Computed values

HSE06 run on O-deficient site (V_O) with 2 H added, close to the a-SiO2/a-InGaZnO4 interface, d_int = 1.6 Å (in a-SiO2, from interface #1) (remark: one site in one model; the passivant doesn't stay bonded at the defect; includes a wider rearrangement of the stack; its depth differs with its charge; not checked against measurements) finished: binding energy (positive if bound) relative to 2 separate atoms of interstitial H 4.1 Å into the amorphous SiO2 (Fermi level at the VBM of amorphous InGaZnO4) = 1.06 eV
harmonic transition-state theory on RPBE//rev-vdW-DF2 run on the reaction CH3CH(CH3)OH* → CH3CH(CH2)OH* + H* on Rh(111) precovered with 9.9 CO per nm², 1.01 nm² cell (remark: may be too fast, as any rise to the separated fragments isn't counted; the reactant is unbound in this method, so this means little) finished: log10 of the forward rate constant in s⁻¹ (200 °C) = -1.2, log10 of the forward rate constant in s⁻¹ (300 °C) = 1.2, log10 of the forward rate constant in s⁻¹ (400 °C) = 2.9